compound  space group  theory  formation energy [eV per atom]
Mg2Co3Sb  R-3m  r²SCAN  0.01
Rb2Au3Tl  Pmma  r²SCAN  -0.33
Rh₂Ga intermetallic  Pnma, orthorhombic  r²SCAN  -0.49
Sr3In2O5Br2  I4/mmm  r²SCAN+rVV10  -2.43
CrRh₂Ir₅ intermetallic  I4/mmm, tetragonal  r²SCAN  -0.13
YAuO2  R-3m  r²SCAN  -2.44
lanthanum copper platinum oxide (La₂CuPtO₆)  P2₁/c, monoclinic  r²SCAN  -2.26
Y₃Mg₂Rh₃Zn intermetallic  Amm2, orthorhombic  r²SCAN  -0.69
rubidium americium fluoride (RbAm₂F₈)  C2/m, monoclinic  r²SCAN  -3.70
CaCuZn  Pnma  r²SCAN  -0.21
palladium zinc silicide (Pd₈ZnSi₂)  C2/m, monoclinic  r²SCAN  -0.53
Ba₂AuZn₄Ga₃ intermetallic  P4̄m2, tetragonal  r²SCAN  -0.40
Sc6RhAl5  Cmmm  r²SCAN  -0.56
strontium platinum germanide (SrPt₃Ge)  P4/nmm, tetragonal  r²SCAN  -0.78
BaAuIn₄ intermetallic  Cmcm, orthorhombic  r²SCAN  -0.49
Sc2CoB6  Pbam  r²SCAN  -0.75
thallium yttrium indium chloride (TlYIn₂Cl₆)  P2₁/c, monoclinic  r²SCAN+rVV10  -1.72
Ca₃Ga₂ intermetallic  P4/mbm, tetragonal  r²SCAN  -0.41
La3Co4Ga2  C2/m  r²SCAN  -0.23
potassium thallium neptunium oxide (K₂TlNpO₆)  Fm3̄m, cubic  r²SCAN  -2.06
La6BiP2Se3  C2/m  r²SCAN+rVV10  -1.98
barium tin tantalum oxide (Ba₂SnTaO₆)  I4/m, tetragonal  r²SCAN  -2.78
potassium samarium terbium telluride (K₃Sm₂TbTe₆)  C2/m, monoclinic  r²SCAN+rVV10  -1.67
sodium silver titanium sulfide (Na₂Ag₂TiS₄)  I4̄2m, tetragonal  r²SCAN+rVV10  -1.02